Relaxed structures from a DFT study of a P vacancy near the interface of pseudomorphic In0.5Ga0.5As on InP(001)

They can include metastable forms and reference structures, such as a clean host or a free molecule. Learned potentials proposed many of the starting structures, and made any amorphous part.

A periodic cell (As112Ga48In144P79, charge +1), relaxed in HSE06:
383
Lattice="11.8138 11.8138 0 -11.8138 11.8138 0 0 0 35.5036" pbc="T T T"
As -1.539 1.56 0.743
As 1.534 4.331 0.746
As -7.437 7.466 0.733
As -1.538 7.463 0.744
As 4.37 7.467 0.746
As -4.367 10.234 0.735
As 1.534 10.236 0.742
As 7.433 10.235 0.737
As -7.44 13.374 0.744
As -1.532 13.367 0.734
As 4.364 13.367 0.734
As -4.37 16.144 0.743
As 1.528 16.124 0.723
As 7.437 16.144 0.741
As -1.536 19.279 0.739
As 1.533 22.05 0.743
In -0.001 5.901 2.184
Ga -2.954 8.852 2.23
Ga 2.951 8.854 2.232
In -5.901 11.803 2.175
In -0.001 11.805 2.18
In 5.902 11.805 2.176
Ga -8.859 14.76 2.231
Ga -2.949 14.756 2.224
Ga 2.949 14.756 2.222
Ga 8.857 14.762 2.229
In -5.906 17.712 2.181
In 0.001 17.701 2.166
In 5.905 17.713 2.179
Ga -2.958 20.665 2.224
Ga 2.958 20.663 2.223
In -0.001 23.621 2.179
As -1.6 4.447 3.672
As 4.309 4.448 3.672
As -4.312 7.354 3.671
As 1.596 7.355 3.674
As -7.503 10.353 3.666
As -1.598 10.353 3.671
As 4.308 10.354 3.672
As 10.213 10.353 3.666
As -10.218 13.261 3.67
As -4.308 13.26 3.668
As 1.595 13.26 3.67
As 7.5 13.26 3.667
As -1.597 16.259 3.667
As 4.305 16.258 3.665
As -4.311 19.168 3.671
As 1.596 19.161 3.659
In 0 2.949 5.12
In -5.908 8.856 5.119
In -0.001 8.857 5.122
In 5.907 8.856 5.12
In -5.905 14.761 5.118
In 0 14.762 5.119
In 5.904 14.762 5.117
In 0.001 20.664 5.109
Ga -2.955 5.903 5.162
Ga 2.954 5.903 5.163
Ga -8.859 11.808 5.158
Ga -2.953 11.809 5.161
Ga 2.952 11.81 5.162
Ga 8.859 11.809 5.158
Ga -2.952 17.715 5.159
Ga 2.952 17.714 5.156
As -4.326 4.419 6.607
As 1.583 4.42 6.609
As -1.587 7.388 6.61
As 4.322 7.389 6.61
As -10.232 10.323 6.602
As -4.324 10.327 6.609
As 1.583 10.328 6.611
As 7.49 10.327 6.608
As -7.492 13.294 6.606
As -1.585 13.295 6.609
As 4.321 13.296 6.609
As 10.227 13.294 6.607
As -4.322 16.233 6.608
As 1.583 16.233 6.608
As -1.584 19.202 6.606
As 4.319 19.2 6.606
Ga 2.954 2.951 8.078
In -0.001 5.906 8.079
Ga -2.955 8.86 8.08
Ga 2.953 8.86 8.08
In -5.907 11.813 8.079
In 0 11.814 8.082
In 5.907 11.813 8.078
Ga -2.953 14.766 8.08
Ga 2.952 14.767 8.08
Ga 8.859 14.765 8.077
In -5.905 17.719 8.079
In 0 17.72 8.078
In 5.905 17.719 8.078
Ga -2.952 20.673 8.077
Ga 2.952 20.672 8.077
In 0 23.624 8.074
As -1.594 4.43 9.546
As 4.315 4.43 9.547
As -4.319 7.384 9.548
As 1.59 7.384 9.548
As -7.501 10.337 9.546
As -1.594 10.338 9.549
As 4.315 10.339 9.549
As 10.222 10.337 9.547
As -10.224 13.289 9.545
As -4.317 13.291 9.548
As 7.497 13.291 9.547
As -1.592 16.245 9.549
As 4.313 16.246 9.549
As -4.314 19.198 9.548
As 1.59 19.198 9.548
As 1.59 13.293 9.551
In 0 2.954 11.014
Ga -2.955 5.909 11.015
Ga 2.954 5.909 11.015
In -5.909 8.863 11.018
In 0 8.863 11.017
In 5.908 8.863 11.017
Ga -8.861 11.816 11.015
Ga -2.955 11.817 11.018
Ga 2.954 11.817 11.018
Ga 8.861 11.816 11.016
In -5.907 14.77 11.017
In 0 14.773 11.021
In 5.906 14.77 11.017
Ga -2.952 17.724 11.018
Ga 2.952 17.724 11.019
In 0 20.677 11.017
As -4.324 4.442 12.487
As 1.583 4.441 12.484
As -1.586 7.38 12.485
As 4.322 7.38 12.485
As -10.231 10.349 12.488
As -4.326 10.35 12.488
As 1.583 10.349 12.487
As 7.491 10.35 12.488
As -7.493 13.286 12.486
As -1.587 13.288 12.489
As 4.322 13.288 12.489
As 10.229 13.287 12.486
As -4.323 16.256 12.488
As 1.582 16.26 12.493
As -1.584 19.195 12.49
As 4.319 19.196 12.49
Ga -2.953 2.96 13.934
Ga 2.952 2.959 13.934
Ga -8.862 8.869 13.939
Ga -2.955 8.866 13.934
Ga 2.954 8.866 13.933
Ga 8.862 8.868 13.937
Ga -2.955 14.774 13.938
Ga 2.954 14.775 13.938
In 0 0.007 13.977
In -5.908 5.913 13.976
In -0.001 5.911 13.973
In 5.907 5.913 13.976
In -5.909 11.82 13.979
In 0 11.82 13.976
In 5.909 11.821 13.978
In 0.001 17.732 13.986
As -1.598 4.415 15.424
As 4.308 4.414 15.424
As -4.312 7.414 15.425
As 1.596 7.413 15.422
As -7.508 10.324 15.431
As -1.6 10.322 15.424
As 4.309 10.321 15.424
As 10.217 10.324 15.429
As -10.218 13.322 15.425
As -4.314 13.322 15.428
As 1.596 13.321 15.425
As 7.506 13.322 15.428
As -1.601 16.23 15.43
As 4.311 16.229 15.429
As -4.311 19.228 15.425
As 1.596 19.235 15.437
In 0 2.964 16.916
Ga -2.954 5.916 16.866
Ga 2.951 5.914 16.864
In -5.908 8.869 16.916
In -0.001 8.867 16.911
In 5.908 8.87 16.914
Ga -8.865 11.827 16.873
Ga -2.956 11.82 16.867
Ga 2.955 11.822 16.865
Ga 8.864 11.827 16.871
In -5.912 14.777 16.919
In -0.001 14.775 16.917
In 5.912 14.78 16.921
Ga -2.958 17.731 16.871
Ga 2.958 17.733 16.872
In 0.001 20.695 16.93
As 4.37 7.302 18.349
As 1.534 10.437 18.349
As -4.366 4.535 18.36
As 1.534 4.532 18.353
As -1.538 7.305 18.351
As -4.376 10.438 18.355
As 7.444 10.438 18.352
As -10.286 10.459 18.373
As -7.45 13.215 18.361
As -1.539 13.208 18.353
As 4.374 13.208 18.352
As 10.282 13.215 18.361
As -4.38 16.347 18.359
As 1.533 16.346 18.352
As -1.536 19.117 18.356
As 4.377 19.116 18.362
In -2.943 2.973 19.919
In 2.944 2.968 19.919
In -0.002 5.92 19.949
In -8.864 8.874 19.906
In -2.959 8.868 19.908
In 2.953 8.87 19.9
In 8.867 8.879 19.909
In -0.004 11.818 19.948
In -2.959 14.776 19.906
In 2.96 14.784 19.902
In 0.006 0.046 19.986
In -5.894 5.923 19.967
In 5.893 5.918 19.959
In -5.914 11.823 19.954
In 5.916 11.83 19.951
In -0.001 17.73 19.955
P -1.462 4.435 21.426
P 4.418 4.43 21.427
P -4.42 7.415 21.431
P 1.469 7.419 21.406
P 7.382 7.409 21.407
P -7.388 10.332 21.41
P -1.477 10.328 21.409
P 4.439 10.326 21.404
P -4.445 13.326 21.408
P 1.464 13.328 21.397
P 7.383 13.326 21.411
P -1.473 16.228 21.406
P 4.441 16.233 21.409
P 1.472 19.226 21.406
P -1.466 22.148 21.414
P 1.457 1.563 21.463
In 2.967 11.852 22.832
In -2.928 5.923 22.899
In 2.908 5.903 22.877
In -0.029 8.844 22.888
In -5.92 8.869 22.895
In 5.933 8.886 22.882
In -8.869 11.833 22.864
In -2.967 11.823 22.859
In 8.877 11.842 22.863
In -5.919 14.776 22.899
In -0.003 14.777 22.9
In 5.917 14.786 22.899
In -2.948 17.726 22.863
In 2.953 17.729 22.86
In 0.005 20.684 22.896
In 0.007 3.051 22.983
P 4.44 7.359 24.348
P -4.451 10.365 24.346
P 1.442 10.382 24.322
P -1.487 13.287 24.349
P -1.47 1.496 24.37
P -4.421 4.453 24.364
P -1.452 7.392 24.413
P -10.332 10.353 24.355
P 7.403 10.359 24.356
P -7.408 13.31 24.364
P 4.43 13.295 24.354
P -4.427 16.255 24.354
P 1.482 16.255 24.352
P -1.474 19.194 24.351
P 4.422 19.195 24.355
P 1.434 4.595 24.506
In 3.142 9.086 25.612
In 0.003 0.005 25.828
In -2.925 2.998 25.83
In 2.908 2.973 25.812
In -5.91 5.918 25.834
In -8.864 8.864 25.824
In -2.979 8.885 25.806
In -5.928 11.825 25.828
In -0.029 11.829 25.849
In 5.943 11.853 25.815
In -2.952 14.769 25.825
In 2.952 14.776 25.825
In -5.868 17.736 25.841
In 0.005 17.724 25.826
In -2.93 20.687 25.818
In 0.089 6.205 26.125
P 1.477 1.478 27.305
P -1.445 4.485 27.31
P -4.426 7.384 27.3
P -7.386 10.336 27.3
P -1.446 10.283 27.289
P 4.455 10.357 27.323
P -4.409 13.265 27.293
P 1.477 13.289 27.294
P 7.404 13.316 27.305
P -7.357 16.223 27.276
P -1.468 16.239 27.295
P 4.428 16.246 27.298
P -4.395 19.198 27.299
P 1.477 19.198 27.299
P -1.468 22.156 27.304
In 0.088 8.563 28.474
In -0.029 2.939 28.75
In -2.979 5.883 28.793
In -5.91 8.849 28.765
In 5.945 8.846 28.758
In -8.862 11.806 28.774
In -2.925 11.77 28.77
In 2.909 11.795 28.787
In 8.861 11.813 28.773
In -5.87 14.727 28.784
In 0.003 14.763 28.771
In 5.885 14.757 28.771
In -2.929 17.709 28.781
In 2.95 17.718 28.775
In 0.005 20.672 28.773
In 3.147 5.678 28.991
P 1.433 10.173 30.093
P -1.452 7.376 30.186
P -4.421 10.315 30.235
P 7.387 10.327 30.244
P -7.383 13.287 30.245
P -1.47 13.272 30.229
P 4.406 13.272 30.235
P 10.327 13.295 30.25
P -4.41 16.223 30.243
P 1.482 16.229 30.243
P -1.474 19.202 30.248
P 4.422 19.2 30.244
P 1.482 22.141 30.247
P 1.442 4.385 30.277
P 4.441 7.409 30.252
P 7.362 16.217 30.253
In 0.007 11.717 31.616
In -0.029 5.923 31.712
In -2.928 8.845 31.7
In 2.908 8.865 31.722
In -5.896 11.796 31.7
In 5.894 11.805 31.699
In -2.937 14.74 31.736
In 2.945 14.749 31.734
In 8.846 14.759 31.74
In -5.88 17.695 31.718
In 0.005 17.712 31.703
In 5.894 17.713 31.704
In -2.949 20.669 31.735
In 2.953 20.667 31.739
In -0.003 23.619 31.699
In -8.846 14.73 31.767
P 1.457 13.205 33.136
P -1.478 4.44 33.19
P 4.439 4.442 33.195
P 1.469 7.35 33.194
P -4.42 7.353 33.168
P -7.373 10.349 33.19
P -1.462 10.333 33.173
P 4.418 10.338 33.172
P 10.34 10.353 33.193
P -10.35 13.254 33.202
P -4.43 13.256 33.188
P 7.368 13.256 33.191
P -1.466 16.248 33.185
P 4.425 16.249 33.189
P -4.432 19.173 33.193
P 1.472 19.169 33.193
In -5.894 8.845 34.632
In 5.893 8.85 34.64
In 0.006 14.722 34.613
In -5.898 14.752 34.648
In 5.9 14.758 34.645
In -0.001 20.666 34.644
In -0.004 2.95 34.651
In -2.96 5.899 34.691
In 2.953 5.898 34.699
In -0.003 8.848 34.651
In -8.854 11.798 34.698
In -2.943 11.795 34.68
In 2.944 11.8 34.68
In 8.854 11.806 34.693
In -2.947 17.703 34.69
In 2.95 17.708 34.693

A periodic cell (As112Ga48In144P79, net moment 1 μB), relaxed in HSE06:
383
Lattice="11.8138 11.8138 0 -11.8138 11.8138 0 0 0 35.5036" pbc="T T T"
As -1.528 1.573 0.732
As 1.538 4.342 0.735
As -7.443 7.471 0.732
As -1.535 7.471 0.737
As 4.373 7.474 0.737
As -4.37 10.241 0.732
As 1.534 10.238 0.734
As 7.437 10.24 0.73
As -7.44 13.388 0.733
As -1.534 13.371 0.731
As 4.365 13.37 0.73
As 1.525 16.126 0.72
As -4.372 16.152 0.732
As 7.447 16.153 0.73
As -1.532 19.287 0.733
As 1.546 22.079 0.722
In 0.003 0.002 2.168
Ga -2.95 2.954 2.218
Ga 2.954 2.957 2.221
In -5.905 5.905 2.167
In 0.001 5.905 2.173
Ga -8.858 8.867 2.21
Ga -2.954 8.857 2.22
Ga 2.953 8.858 2.222
Ga 8.859 8.857 2.217
In -5.906 11.813 2.164
In 0 11.806 2.171
In 5.905 11.808 2.168
Ga -2.953 14.763 2.215
Ga 2.951 14.759 2.215
In -5.905 17.719 2.171
In 0 17.707 2.159
As 1.597 19.171 3.65
As -1.596 4.452 3.667
As 4.312 4.453 3.667
As -4.31 7.358 3.666
As 1.598 7.359 3.669
As -7.502 10.361 3.662
As -1.598 10.356 3.667
As 4.31 10.358 3.667
As 10.217 10.359 3.659
As -10.215 13.268 3.665
As -4.309 13.265 3.662
As 1.596 13.262 3.665
As 7.504 13.265 3.66
As -1.597 16.263 3.662
As 4.309 16.263 3.658
As -4.309 19.172 3.665
In 0.001 2.952 5.115
In -5.907 8.86 5.113
In 0 8.858 5.117
In 5.908 8.858 5.115
In -5.905 14.765 5.113
In 0 14.764 5.112
In 5.907 14.765 5.109
Ga 2.953 17.72 5.146
In 0.001 20.669 5.105
Ga -2.954 5.905 5.157
Ga 2.955 5.906 5.158
Ga -8.859 11.813 5.154
Ga -2.954 11.812 5.155
Ga 2.953 11.812 5.157
Ga 8.861 11.812 5.152
Ga -2.952 17.718 5.154
As -4.324 4.42 6.605
As 1.585 4.421 6.608
As -1.585 7.39 6.608
As 4.324 7.39 6.608
As -10.23 10.325 6.601
As -4.323 10.328 6.606
As 1.584 10.328 6.609
As 7.493 10.328 6.605
As -7.49 13.296 6.606
As -1.584 13.297 6.606
As 4.323 13.298 6.605
As 10.23 13.296 6.605
As -4.321 16.234 6.606
As 1.585 16.237 6.601
As -1.582 19.204 6.603
As 4.321 19.203 6.602
Ga -2.954 2.952 8.076
In -5.908 5.906 8.075
In 0 5.905 8.078
Ga -2.954 8.86 8.079
Ga 2.954 8.86 8.079
In -11.812 11.81 8.074
In -5.907 11.812 8.078
In 0 11.814 8.079
In 5.908 11.813 8.075
Ga -8.859 14.765 8.079
Ga -2.952 14.766 8.078
Ga 2.954 14.768 8.076
In -5.905 17.719 8.078
In 0.002 17.72 8.075
Ga -2.951 20.673 8.076
Ga 2.953 20.672 8.075
As -1.592 4.428 9.547
As 4.317 4.428 9.549
As -4.318 7.383 9.548
As 1.592 7.383 9.548
As -7.499 10.335 9.548
As -1.592 10.337 9.549
As 4.317 10.337 9.548
As 10.224 10.335 9.548
As -10.222 13.287 9.548
As -4.315 13.29 9.549
As 1.592 13.292 9.549
As 7.499 13.289 9.548
As -1.589 16.244 9.548
As 4.315 16.244 9.549
As -4.313 19.197 9.548
As 1.592 19.196 9.548
In 0 2.952 11.018
Ga -2.954 5.906 11.018
Ga 2.955 5.906 11.018
In -5.908 8.859 11.021
In 0.001 8.86 11.018
In 5.909 8.86 11.018
Ga -8.86 11.811 11.021
Ga -2.954 11.814 11.02
Ga 2.955 11.814 11.018
Ga 8.862 11.813 11.018
In -5.905 14.766 11.021
In 0.001 14.769 11.022
In 5.907 14.767 11.018
Ga -2.951 17.72 11.02
Ga 2.953 17.721 11.021
In 0.002 20.673 11.021
As -4.323 4.437 12.49
As 1.584 4.437 12.488
As -1.585 7.376 12.488
As 4.324 7.375 12.488
As -10.229 10.343 12.495
As -4.324 10.345 12.492
As 1.585 10.345 12.488
As 7.493 10.345 12.49
As -7.49 13.281 12.491
As -1.584 13.283 12.492
As 4.324 13.283 12.49
As 10.23 13.282 12.49
As -4.32 16.251 12.492
As 1.584 16.254 12.496
As -1.582 19.189 12.493
As 4.321 19.19 12.494
Ga -2.954 2.953 13.941
Ga 2.954 2.954 13.94
Ga -8.86 8.859 13.95
Ga -2.953 8.86 13.94
Ga 2.955 8.86 13.938
Ga 8.862 8.861 13.943
Ga -2.952 14.767 13.945
Ga 2.955 14.766 13.943
In 0 0.001 13.984
In -5.907 5.906 13.984
In 0 5.907 13.98
In 5.908 5.907 13.982
In -5.907 11.814 13.987
In 0.001 11.813 13.981
In 5.909 11.814 13.983
In 0.001 17.724 13.992
As -1.597 4.409 15.429
As 4.31 4.408 15.429
As -4.31 7.407 15.431
As 1.598 7.407 15.428
As -7.505 10.316 15.439
As -1.596 10.313 15.429
As 4.312 10.312 15.429
As 10.217 10.316 15.434
As -10.218 13.317 15.431
As -4.309 13.314 15.437
As 1.599 13.311 15.431
As 7.505 13.315 15.434
As -1.596 16.22 15.437
As 4.312 16.219 15.434
As -4.308 19.221 15.431
As 1.597 19.222 15.447
In 0.001 2.959 16.926
Ga -2.953 5.908 16.876
Ga 2.953 5.907 16.874
In -5.904 8.86 16.929
In 0.001 8.86 16.923
In 5.909 8.86 16.926
Ga -8.863 11.82 16.881
Ga -2.95 11.811 16.879
Ga 2.955 11.809 16.876
Ga 8.861 11.816 16.882
In -5.909 14.771 16.928
In 0.003 14.763 16.928
In 5.908 14.766 16.932
Ga -2.955 17.722 16.88
Ga 2.956 17.712 16.886
In 0 20.686 16.937
As -4.369 4.524 18.365
As 1.534 4.527 18.362
As -1.535 7.295 18.36
As 4.373 7.291 18.359
As -4.367 10.426 18.366
As 1.538 10.424 18.362
As 7.442 10.428 18.364
As -10.288 10.453 18.376
As -7.448 13.209 18.367
As -1.528 13.192 18.365
As 4.374 13.191 18.363
As 10.28 13.208 18.365
As -4.376 16.339 18.366
As 1.546 16.314 18.374
As -1.532 19.106 18.364
As 4.372 19.108 18.365
In -2.949 2.961 19.928
In 2.948 2.964 19.93
In -8.867 8.868 19.913
In -2.947 8.858 19.929
In 2.952 8.851 19.922
In 8.865 8.864 19.922
In 2.952 14.732 19.945
In -2.951 14.766 19.913
In 0.004 0.04 19.995
In -5.907 5.907 19.97
In 0.002 5.917 19.968
In 5.9 5.91 19.976
In -5.909 11.816 19.96
In 0.006 11.805 19.973
In 5.905 11.809 19.973
In 0.008 17.715 19.959
P -1.469 4.426 21.428
P 4.421 4.421 21.435
P -4.439 7.409 21.424
P 1.471 7.406 21.428
P 7.385 7.401 21.422
P -7.394 10.332 21.41
P -1.457 10.307 21.432
P 4.438 10.3 21.425
P -4.436 13.313 21.41
P 7.379 13.313 21.418
P -1.453 16.208 21.408
P 4.434 16.215 21.417
P 1.472 19.219 21.412
P -1.466 22.14 21.418
P 1.452 1.562 21.466
P 1.491 13.254 21.46
In -2.956 5.908 22.887
In 2.933 5.907 22.909
In -5.93 8.867 22.897
In 0.014 8.858 22.942
In 5.917 8.862 22.919
In 2.953 11.727 22.948
In -8.869 11.838 22.871
In -2.955 11.812 22.866
In 8.873 11.828 22.875
In 0.01 14.745 22.907
In -5.906 14.77 22.904
In 5.899 14.756 22.911
In -2.93 17.714 22.86
In 2.949 17.715 22.868
In 0.006 20.68 22.905
In 0.004 3.051 22.994
P -4.467 10.37 24.343
P -4.383 16.226 24.343
P -1.476 1.492 24.371
P -4.439 4.437 24.363
P 4.453 7.347 24.373
P -1.501 7.403 24.381
P 7.406 10.346 24.362
P -10.333 10.357 24.358
P -1.457 13.249 24.36
P -7.414 13.319 24.362
P 4.423 13.264 24.37
P 1.484 16.238 24.358
P -1.47 19.189 24.355
P 4.415 19.191 24.356
P 1.418 4.601 24.511
P 1.54 10.197 24.495
In 0.007 0.017 25.836
In -2.953 2.972 25.833
In 2.929 3.007 25.825
In -8.867 8.865 25.827
In -3.006 8.886 25.805
In -5.934 11.839 25.828
In 0.019 11.762 25.829
In 5.913 11.801 25.833
In -2.926 14.741 25.828
In 2.947 14.75 25.836
In -5.851 17.697 25.809
In 0.007 17.715 25.827
In 5.892 17.721 25.834
In -2.935 20.674 25.832
In 2.998 8.634 26.044
In -0.025 6.175 26.09
P 1.476 1.503 27.3
P -1.489 4.459 27.323
P -4.447 7.383 27.3
P -7.392 10.345 27.299
P -1.49 10.307 27.277
P 4.453 10.314 27.325
P -4.429 13.287 27.296
P 1.476 13.262 27.299
P 7.385 13.292 27.304
P -1.464 16.234 27.298
P 4.421 16.234 27.301
P -7.36 16.264 27.275
P -4.411 19.196 27.3
P 1.476 19.196 27.3
P -1.464 22.159 27.302
In -0.027 8.59 28.511
In 2.998 6.13 28.554
In 0.019 3.003 28.771
In -3.006 5.88 28.795
In -5.922 8.858 28.766
In 5.963 8.882 28.791
In -8.866 11.829 28.764
In -2.953 11.794 28.767
In 2.928 11.758 28.774
In 8.888 11.838 28.772
In 0.007 14.748 28.764
In 5.879 14.74 28.771
In -5.9 14.778 28.768
In -2.935 17.719 28.768
In 2.947 17.714 28.773
In 0.007 20.678 28.773
P 1.54 4.569 30.105
P 1.417 10.165 30.089
P -1.458 1.516 30.239
P -1.503 7.362 30.22
P 4.452 7.418 30.226
P -10.329 10.341 30.242
P -4.439 10.329 30.237
P -7.391 13.315 30.23
P -1.476 13.274 30.229
P 4.4 13.259 30.237
P -4.408 16.233 30.238
P 1.481 16.222 30.242
P -1.47 19.204 30.244
P 4.415 19.202 30.244
P 7.431 10.353 30.256
P 7.346 16.209 30.257
In 0.004 11.714 31.606
In 0.01 0.02 31.693
In -2.955 2.953 31.734
In 2.953 3.038 31.652
In 0.014 5.907 31.658
In -8.865 8.864 31.732
In -2.958 8.857 31.714
In 2.932 8.858 31.69
In -5.915 11.823 31.689
In 5.907 11.809 31.696
In 2.944 14.741 31.729
In -2.942 14.751 31.726
In -5.897 17.717 31.68
In 0.006 17.713 31.695
In 5.884 17.712 31.703
In -2.93 20.679 31.74
P 1.491 1.512 33.14
P 1.452 13.203 33.134
P -1.457 4.458 33.168
P 4.438 4.465 33.175
P -4.44 7.356 33.176
P 1.471 7.359 33.172
P -1.47 10.339 33.173
P 4.421 10.344 33.164
P -7.38 10.364 33.183
P 10.36 10.371 33.191
P -4.435 13.267 33.182
P 7.377 13.266 33.19
P 4.419 16.247 33.19
P -1.466 16.253 33.182
P -4.429 19.178 33.178
P 1.471 19.174 33.188
In 0.005 2.961 34.627
In 0.001 8.848 34.632
In -5.908 8.859 34.631
In 5.899 8.855 34.624
In 0.004 14.725 34.605
In -5.909 14.77 34.627
In 5.905 14.763 34.64
In 0.008 20.678 34.641
In -2.947 5.907 34.671
In 2.952 5.914 34.678
In -8.862 11.847 34.655
In -2.949 11.805 34.672
In 2.948 11.801 34.67
In 8.862 11.813 34.687
In -2.949 17.716 34.678
In 2.946 17.711 34.687
